First-principles data

| crystal | symmetry | case | method | remark | result |
|---|---|---|---|---|---|
| Ba3P2O2S6 | P-3m1 | - | MACE-MPA-0 (machine-learned potential) | without LO-TO splitting | highest phonon wavenumber at q = 0 (without LO–TO splitting) 1024 cm^-1 |
| CeNiSi | P6$_{3}$/mmc | - | DFT-PBEsol | - | elastic stiffness coefficient c$_{44}$ 45.96 GPa; Poisson's ratio (Voigt–Reuss–Hill average) 0.341; v$_{L}$ (polycrystal) 4.892 km s⁻¹; polycrystalline shear wave velocity 2.400 km s⁻¹; elastic Debye temperature θ$_{D}$ 306.1 K |
| V3IrNi3Si5 | R3m | - | v2-sregTM | - | magnetization M 0.14 μB per atom |
| LuNdO$_{2}$ | R$\bar{3}$m | on the lattice of GdNdO2 | DFT-PBEsol | - | magnetization M 0.97 μB per atom |